compound  system  theory  remark  result
HfO2 in space group Pca2₁ (No. 29)  (101)-oriented film under 0% epitaxial (biaxial) strain, coherent polarization switching through the tetragonal phase  r2SCAN+rVV10  not checked against measurements  polarisation switching barrier 87.5 meV per formula unit; c-axis spontaneous polarization, half the polarization change on switching 54.0 μC cm⁻²; out-of-plane Ps 38.8 μC cm⁻²
CH2NCH* ⟶ CH2NC* + H* at the Ni-terminated (100) facet of δ-phase Ni2Si (lattice constants b < a < c)  -  r2SCAN+rVV10//rev-vdW-DF2  not checked against measurements  reaction energy at infinite separation of the adsorbed species 0.02 eV